First-principles data

crystal; space group; case; functional; longitudinal (P-wave) modulus fed into AMSET [GPa]
Mg1 S2; Pa-3, cubic; temperature: 300, carriers: holes, doping: 19; strained cells' stresses (r2SCAN+rVV10); 127
LiNbCl6; R-3; temperature: 900, bands: hse06, carriers: holes, doping: 19; strained cells' stresses (r2SCAN+rVV10); 40
Se2 Sn1; P4_2/nmc, tetragonal; temperature: 300, bands: hse06, carriers: electrons, doping: 19; strained cells' stresses (r2SCAN+rVV10); 45
H4 Li2 Mg1; Fd-3m, cubic; temperature: 600, bands: hse06, carriers: holes, doping: 21; strained cells' stresses (r2SCAN); 68
AgCl; P63/mmc; temperature: 300, carriers: holes, doping: 19; strained cells' stresses (r2SCAN+rVV10); 65
Bi2 S2 Se1; R-3m, rhombohedral; temperature: 300, bands: hse06, carriers: electrons, doping: 19; strained cells' stresses (r2SCAN+D4); 57